formula	space group	theory	result
orthorhombic CaAl<sub>2</sub>SiN<sub>4</sub>	Pmn2<sub>1</sub>	r²SCAN shifted to the HSE06 gap	static refractive index n(0) 2.05; ε<sub>∞</sub> 4.19; refractive index n (λ = 589 nm) 2.09; optical birefringence (λ → ∞) 0.030; birefringence Δn at 589 nm 0.034; Abbe coefficient 36
orthorhombic BaAl<sub>2</sub>Se<sub>2</sub>S<sub>2</sub>	Cccm	r²SCAN+rVV10 shifted to the HSE06 gap	static refractive index n(0) 2.13; ε<sub>∞</sub> 4.53; refractive index n (λ = 589 nm) 2.20; optical birefringence (λ → ∞) 0.079; birefringence Δn at 589 nm 0.090; Abbe coefficient 23
orthorhombic Cd<sub>4</sub>TeSe<sub>3</sub>	Pmm2	r²SCAN+rVV10 shifted to the HSE06 gap	static refractive index n(0) 2.56; ε<sub>∞</sub> 6.54; refractive index n (λ = 589 nm) 2.75; optical birefringence (λ → ∞) 0.001; birefringence Δn at 589 nm 0.037; direct optical absorption onset E<sub>onset</sub> at 1 μm⁻¹ 1.44 eV
SiP2O7	Pa-3	r²SCAN shifted to the HSE06 gap	static refractive index n(0) 1.58; ε<sub>∞</sub> 2.51; refractive index n (λ = 589 nm) 1.59; Abbe coefficient 94; direct optical absorption onset E<sub>onset</sub> at 1 μm⁻¹ 9.05 eV; calculated absorption threshold measured from the band-gap energy 1.11 eV
orthorhombic SrMnO<sub>2</sub>Cl	Cmcm	r²SCAN+U shifted to the HSE06 gap	static refractive index n(0) 1.81; ε<sub>∞</sub> 3.26; refractive index n (λ = 589 nm) 1.84; optical birefringence (λ → ∞) 0.200; birefringence Δn at 589 nm 0.220; Abbe coefficient 35
rhombohedral FrBe<sub>2</sub>(BO<sub>3</sub>)F<sub>2</sub>	R32	r²SCAN shifted to the HSE06 gap	static refractive index n(0) 1.53; ε<sub>∞</sub> 2.33; refractive index n (λ = 589 nm) 1.54; optical birefringence (λ → ∞) 0.039; birefringence Δn at 589 nm 0.040; Abbe coefficient 88
monoclinic Ca<sub>2</sub>BiMnO<sub>6</sub>	C2/m	r²SCAN+U shifted to the HSE06 gap	static refractive index n(0) 2.29; ε<sub>∞</sub> 5.24; refractive index n (λ = 589 nm) 2.53; optical birefringence (λ → ∞) 0.214; birefringence Δn at 589 nm 0.437; direct optical absorption onset E<sub>onset</sub> at 1 μm⁻¹ 2.43 eV
orthorhombic Cs<sub>5</sub>AsS<sub>4</sub>Br<sub>2</sub>	Amm2	r²SCAN+rVV10 shifted to the HSE06 gap	static refractive index n(0) 1.78; ε<sub>∞</sub> 3.18; refractive index n (λ = 589 nm) 1.83; optical birefringence (λ → ∞) 0.017; birefringence Δn at 589 nm 0.018; Abbe coefficient 24
rhombohedral Ba<sub>2</sub>LaNbO<sub>6</sub>	R-3	r²SCAN shifted to the HSE06 gap	static refractive index n(0) 2.06; ε<sub>∞</sub> 4.24; refractive index n (λ = 589 nm) 2.11; optical birefringence (λ → ∞) 0.024; birefringence Δn at 589 nm 0.026; Abbe coefficient 31
Hg3Te2I2	C2/c	r²SCAN+rVV10 shifted to the HSE06 gap	static refractive index n(0) 2.76; ε<sub>∞</sub> 7.60; refractive index n (λ = 589 nm) 3.18; optical birefringence (λ → ∞) 0.066; birefringence Δn at 589 nm 0.176; direct optical absorption onset E<sub>onset</sub> at 1 μm⁻¹ 2.28 eV
monoclinic RbCeCoO<sub>4</sub>	P2<sub>1</sub>/m	r²SCAN+U shifted to the HSE06 gap	static refractive index n(0) 2.01; ε<sub>∞</sub> 4.04; refractive index n (λ = 589 nm) 2.12; optical birefringence (λ → ∞) 0.248; birefringence Δn at 589 nm 0.305; Abbe coefficient 11
TaWTeSe3	Pm	r²SCAN+rVV10 shifted to the HSE06 gap	static refractive index n(0) 5.12; ε<sub>∞</sub> 26.2; refractive index n (λ = 589 nm) 3.54; optical birefringence (λ → ∞) 2.371; birefringence Δn at 589 nm 0.902; direct optical absorption onset E<sub>onset</sub> at 1 μm⁻¹ 0.64 eV
monoclinic YTiNbO<sub>6</sub>	P2<sub>1</sub>/c	r²SCAN shifted to the HSE06 gap	static refractive index n(0) 2.16; ε<sub>∞</sub> 4.69; refractive index n (λ = 589 nm) 2.22; optical birefringence (λ → ∞) 0.121; birefringence Δn at 589 nm 0.134; Abbe coefficient 30
CaYInBr6	P-31c	r²SCAN+rVV10 shifted to the HSE06 gap	static refractive index n(0) 1.91; ε<sub>∞</sub> 3.63; refractive index n (λ = 589 nm) 1.97; optical birefringence (λ → ∞) 0.006; birefringence Δn at 589 nm 0.004; Abbe coefficient 18
triclinic Ag<sub>5</sub>F<sub>7</sub>	P-1	r²SCAN shifted to the HSE06 gap	static refractive index n(0) 3.33; ε<sub>∞</sub> 11.1; optical birefringence (λ → ∞) 2.637; birefringence Δn at 589 nm 0.751; direct optical absorption onset E<sub>onset</sub> at 1 μm⁻¹ 0.80 eV; calculated absorption threshold measured from the band-gap energy 0.02 eV
trigonal BaInP	P3m1	r²SCAN+rVV10 shifted to the HSE06 gap	static refractive index n(0) 3.57; ε<sub>∞</sub> 12.7; refractive index n (λ = 589 nm) 4.00; optical birefringence (λ → ∞) 0.032; birefringence Δn at 589 nm 0.563; direct optical absorption onset E<sub>onset</sub> at 1 μm⁻¹ 0.85 eV
monoclinic RaAm(PO<sub>4</sub>)<sub>2</sub>	C2/c	r²SCAN shifted to the HSE06 gap	static refractive index n(0) 1.96; ε<sub>∞</sub> 3.85; refractive index n (λ = 589 nm) 2.31; optical birefringence (λ → ∞) 0.154; birefringence Δn at 589 nm 0.562; direct optical absorption onset E<sub>onset</sub> at 1 μm⁻¹ 2.07 eV
monoclinic C<sub>11</sub>H<sub>16</sub>Ag<sub>4</sub>I<sub>4</sub>N<sub>4</sub>	P2/c	r²SCAN+rVV10 shifted to the HSE06 gap	static refractive index n(0) 1.93; ε<sub>∞</sub> 3.72; refractive index n (λ = 589 nm) 1.99; optical birefringence (λ → ∞) 0.102; birefringence Δn at 589 nm 0.124; Abbe coefficient 21
triclinic LiPd(IO<sub>3</sub>)<sub>4</sub>	P-1	r²SCAN+rVV10 shifted to the HSE06 gap	static refractive index n(0) 2.21; ε<sub>∞</sub> 4.89; refractive index n (λ = 589 nm) 2.34; optical birefringence (λ → ∞) 0.190; birefringence Δn at 589 nm 0.222; direct optical absorption onset E<sub>onset</sub> at 1 μm⁻¹ 2.39 eV
rhombohedral BaNi(CO<sub>3</sub>)<sub>2</sub>	R-3	r²SCAN+U shifted to the HSE06 gap	static refractive index n(0) 1.71; ε<sub>∞</sub> 2.91; refractive index n (λ = 589 nm) 1.73; optical birefringence (λ → ∞) 0.176; birefringence Δn at 589 nm 0.187; Abbe coefficient 54
trigonal Cs<sub>3</sub>Ge<sub>2</sub>Br<sub>9</sub>	P3m1	r²SCAN+rVV10 shifted to the HSE06 gap	static refractive index n(0) 2.24; ε<sub>∞</sub> 5.02; refractive index n (λ = 589 nm) 1.47; optical birefringence (λ → ∞) 0.011; birefringence Δn at 589 nm 0.258; direct optical absorption onset E<sub>onset</sub> at 1 μm⁻¹ 1.50 eV
warwickite-type CoFeO(BO<sub>3</sub>)	-	r²SCAN+U shifted to the HSE06 gap	static refractive index n(0) 2.04; ε<sub>∞</sub> 4.15; refractive index n (λ = 589 nm) 2.14; optical birefringence (λ → ∞) 0.058; birefringence Δn at 589 nm 0.067; direct optical absorption onset E<sub>onset</sub> at 1 μm⁻¹ 2.79 eV
orthorhombic Cu<sub>2</sub>CoO<sub>3</sub>	Pmmn	r²SCAN+U shifted to the HSE06 gap	static refractive index n(0) 2.50; ε<sub>∞</sub> 6.27; refractive index n (λ = 589 nm) 2.73; optical birefringence (λ → ∞) 0.802; birefringence Δn at 589 nm 1.103; Abbe coefficient 7.8
CsMnSn3O8	P1	r²SCAN+U shifted to the HSE06 gap	static refractive index n(0) 1.96; ε<sub>∞</sub> 3.84; refractive index n (λ = 589 nm) 2.01; optical birefringence (λ → ∞) 0.121; birefringence Δn at 589 nm 0.137; direct optical absorption onset E<sub>onset</sub> at 1 μm⁻¹ 2.94 eV
GdLuV2O8	I-4m2	r²SCAN shifted to the HSE06 gap	static refractive index n(0) 2.06; ε<sub>∞</sub> 4.26; refractive index n (λ = 589 nm) 2.12; optical birefringence (λ → ∞) 0.160; birefringence Δn at 589 nm 0.174; Abbe coefficient 28
Y3AmV4O16	C222	r²SCAN shifted to the HSE06 gap	static refractive index n(0) 1.98; ε<sub>∞</sub> 3.93; refractive index n (λ = 589 nm) 2.03; optical birefringence (λ → ∞) 0.151; birefringence Δn at 589 nm 0.162; Abbe coefficient 31
trigonal RbLiPaCl<sub>6</sub>	P-31c	r²SCAN+rVV10 shifted to the HSE06 gap	static refractive index n(0) 1.62; ε<sub>∞</sub> 2.61; refractive index n (λ = 589 nm) 1.63; optical birefringence (λ → ∞) 0.012; birefringence Δn at 589 nm 0.013; Abbe coefficient 47
LiRhF5	C2/c	r²SCAN shifted to the HSE06 gap	static refractive index n(0) 1.75; ε<sub>∞</sub> 3.06; refractive index n (λ = 589 nm) 1.84; optical birefringence (λ → ∞) 0.047; birefringence Δn at 589 nm 0.069; direct optical absorption onset E<sub>onset</sub> at 1 μm⁻¹ 2.48 eV
K6PbO5	I4mm	r²SCAN shifted to the HSE06 gap	static refractive index n(0) 1.82; ε<sub>∞</sub> 3.31; refractive index n (λ = 589 nm) 1.89; optical birefringence (λ → ∞) 0.057; birefringence Δn at 589 nm 0.072; Abbe coefficient 13
K2PbZr3O8	R3m	r²SCAN shifted to the HSE06 gap with spin–orbit coupling	static refractive index n(0) 1.93; ε<sub>∞</sub> 3.72; refractive index n (λ = 589 nm) 1.98; optical birefringence (λ → ∞) 0.142; birefringence Δn at 589 nm 0.155; Abbe coefficient 28
tetragonal MnIn<sub>3</sub>Cl<sub>5</sub>	I4/mcm	r²SCAN+U+rVV10 shifted to the HSE06 gap	static refractive index n(0) 2.22; ε<sub>∞</sub> 4.91; refractive index n (λ = 589 nm) 2.38; optical birefringence (λ → ∞) 0.123; birefringence Δn at 589 nm 0.207; direct optical absorption onset E<sub>onset</sub> at 1 μm⁻¹ 2.52 eV
orthorhombic NaMn<sub>2</sub>VF<sub>8</sub>	Cmmm	r²SCAN+U shifted to the HSE06 gap	static refractive index n(0) 1.50; ε<sub>∞</sub> 2.25; refractive index n (λ = 589 nm) 1.52; optical birefringence (λ → ∞) 0.074; birefringence Δn at 589 nm 0.092; Abbe coefficient 35